{"formula": "tetragonal Ca2Au5Al2", "sg": "P4/mmm, #123", "xc": "MS2", "calculated band gap Eg [eV]": 0.0}
{"formula": "orthorhombic Mn2Fe5Ni", "sg": "Imm2, #44", "xc": "MEAM (force field)", "softest optical mode frequency at q = 0 (negative if unstable) [1/cm]": 77.49}